DFT results

Q: What does PET-OMat-S (machine-learned potential) give for ordered NaCd0.5Zn0.5P [P-6m2]?
A: The C44 is 11.64 GPa, the Poisson's ratio (Hill) is 0.259, the speed of sound (longitudinal, polycrystalline) is 4.158 km s⁻¹, the speed of sound (shear waves, polycrystal) is 2.371 km s⁻¹ and the Debye characteristic temperature from elastic data is 278.0 K.

Q: What does DFT-PBEsol give for Al3GaTe6 [P1]?
A: The speed of sound (longitudinal, polycrystalline) is 3.164 km s⁻¹, the speed of sound (shear waves, polycrystal) is 1.853 km s⁻¹ and the Debye characteristic temperature from elastic data is 194.5 K.

Task: estimate the HSE06+D3(BJ) result for C6N6O3 [P63/m].
Answer: C13 5.53 GPa, C33 14.79 GPa, C44 3.12 GPa and Poisson's ratio (Hill) 0.272

Q: What does PET-OMAD-S (machine-learned potential) give for ordered In0.75Ga0.25 [Pm-3m]?
A: The bulk modulus is 46 GPa.

Task: estimate the AM05 result for LaScSe2 (lanthanum scandium selenide) [R-3m].
Answer: DOS within ~0.2 eV of E_F 0.561 states/eV per atom and avg. Fermi velocity v_F 5.680 10⁵ m/s

Q: What does r2SCAN+SOC give for Cs2Mg2SnTe4 (cesium magnesium tin telluride) [C2/m]?
A: The m_h* (harmonic average over directions) is 0.848 m0.

Q: What does DFT (LDA) give for Zn2BeSeTe2 [P63mc]?
A: The electron band mass is 0.13 m0.

Q: What does r2SCAN+D3(BJ) give for Al2Te2S [P1]?
A: The direction-averaged optical dielectric constant is 6.562 and the static refractive index n(0) averaged over directions is 2.562.